DFT results

According to r2SCAN, a Zn atom (bonded to 4 O; 2.43 Å from the defect) at an O vacancy holding two H (charge +2; as one H on metal and a hydroxyl; the missing O was bonded to 1 In and 3 Zn; nearest metals In at 1.9 Å, Zn at 2.2 Å, Zn at 2.2 Å, Zn at 2.3 Å and In at 3.3 Å) in amorphous oxide of In and Zn in the atomic ratio 1:3 (remark: not checked against measurements; a learned potential made the glass; without the cell's charged background, about 0.2 eV higher per unit of positive charge; with the core hole its sign may differ) has an initial-state contribution to the Zn 1s binding energy shift from the average over Zn atoms in the defect-free film of 0.10 eV and a Zn 1s binding energy shift in the initial-state approximation, relative to the same atom without the defect of 0.33 eV.
At the r2SCAN level, a Zn atom (bonded to 5 O; 3.57 Å from the defect) at an O vacancy (charge +2; the missing O was bonded to 2 In and 2 Zn; nearest metals Zn at 1.8 Å, In at 2.3 Å, In at 2.3 Å, Zn at 2.8 Å and Ga at 3.3 Å) in amorphous indium gallium zinc oxide with an atomic ratio of In:Ga:Zn = 1:1:2 (remark: not checked against measurements; a learned potential made the glass; without the cell's charged background, about 0.2 eV higher per unit of positive charge; with the core hole its sign may differ) shows an initial-state contribution to the Zn 1s binding energy shift from the average over Zn atoms in the defect-free film of 0.35 eV and a Zn 1s binding energy shift in the initial-state approximation, relative to the same atom without the defect of 0.17 eV.